[transition-state theory on ωB97M-V//r2SCAN+rVV10] amorphous HfO2 with 6.7 OH per nm², tricarbonyl(trimethylenemethane)ruthenium adsorbed on a full inhibitor layer of 3-hexyne (bound by hexyne + H* → C6H11*; 2.5 per nm²), less one molecule per cell,, 1.19 nm² cell (remark: not checked against measurements; one patch of a glass that a learned potential made; with estimated vibrations): kB T² d ln k_des/dT for molecular desorption at 250 °C = 0.77 eV, log10[k_des,mol (s⁻¹)] at 150 °C = 8.3, log10[k_des,mol (s⁻¹)] at 250 °C = 10.1, log10[k_des,mol (s⁻¹)] at 350 °C = 11.3
[transition-state theory on optB88-vdW//r2SCAN+rVV10] bare cubic TaN(100), distorted, butylphosphonic acid adsorbed, 1.54 nm² cell (remark: not checked against measurements; a structure isn't fully relaxed; its electronic state is in doubt; the adsorbed molecule has all but reacted; the ideal slab's distortion is peculiar to this cell): kB T² d ln k_des/dT for molecular desorption at 250 °C = 2.45 eV, log10[k_des,mol (s⁻¹)] at 150 °C = -8.6, log10[k_des,mol (s⁻¹)] at 250 °C = -3.0, log10[k_des,mol (s⁻¹)] at 350 °C = 0.8, log10[k_des,mol (s⁻¹)] at 450 °C = 3.5
[transition-state theory on ωB97M-V//r2SCAN+rVV10] a-SiO2 with an OH site density of 4.1 sites/nm², tetrakis(tert-butoxo)hafnium adsorbed on a full inhibitor layer of butylphosphonic acid (bound by BuPO3H2 + OH* → PC4H10O3* + H2O; 3.4 per nm²), 1.45 nm² cell (remark: not checked against measurements; crowded by its periodic images; one patch of a glass that a learned potential made; the slab has a lower form; with estimated vibrations): kB T² d ln k_des/dT for molecular desorption at 250 °C = 0.96 eV, log10[k_des,mol (s⁻¹)] at 150 °C = 9.4, log10[k_des,mol (s⁻¹)] at 250 °C = 11.6, log10[k_des,mol (s⁻¹)] at 350 °C = 13.1
[transition-state theory on r2SCAN+rVV10] clean (100)-oriented TiN surface, bis(ethylcyclopentadienyl)ruthenium adsorbed on a full inhibitor layer of 3-hexyne (bound by hexyne → C6H9* + ½ H2; 2.8 per nm²), less one molecule per cell,, 1.78 nm² cell (remark: not checked against measurements; its electronic state is in doubt; with estimated vibrations): kB T² d ln k_des/dT for molecular desorption at 250 °C = 0.94 eV, log10 of the prefactor of molecular desorption in s⁻¹ at 250 °C = 18.2, log10[k_des,mol (s⁻¹)] at 150 °C = 7.0, log10[k_des,mol (s⁻¹)] at 250 °C = 9.2, log10[k_des,mol (s⁻¹)] at 350 °C = 10.6